Simulation summary

crystal & space group & theory & remark & bulk modulus K [GPa] \\
\hline
Mg$_4$Sc$_4$ZnNi & Cmmm & DFT (PBEsol) & - & 56 \\
bismuth scandate & R3c & r2SCAN meta-GGA & - & 95 \\
fergusonite yttrium niobate & - & r2SCAN meta-GGA & - & 152 \\
ordered PtI$_{1.25}$Br$_{0.75}$ & P1 & DFT (PBEsol) & - & 11 \\
Ti$_3$ReAu$_2$ & P4/mmm & PET-OMat-S (machine-learned potential) & - & 155 \\
Nb$_5$VSn$_2$ & P$\bar{4}$m2 & PET-OMAD-S (machine-learned potential) & doubtful: the cell is unstable against strain in DFT & 154 \\
LaYGaAl & F$\bar{4}$3m & HSE12 & - & 61 \\
Ba$_2$PdCuP$_2$ & P$\bar{6}$m2 & DFT (PBEsol) & - & 71 \\
In4AlGaN6 & Pm & SOGGA11 & - & 149 \\
Ba4AsP11 & P1 & PET-MAD-S 1.6 (machine-learned potential) & - & 39 \\
PbHg2ZnSe4 & Pm & PET-MAD-S 1.6 (machine-learned potential) & - & 36 \\
Ca$_2$AgAuO$_4$ & C2/m & CAM-B3LYP & - & 104 \\
MoNi$_3$ & Pmmm & DFT (PBEsol) & - & 249 \\
PtNi$_2$Si$_4$ & R$\bar{3}$m & HSEsol & - & 195 \\
Li$_2$Be$_2$PAs & P$\bar{6}$m2 & N12 & - & 55 \\
Cd$_2$SnSiAsSb$_3$ & P1 & PET-OMat-S (machine-learned potential) & - & 41 \\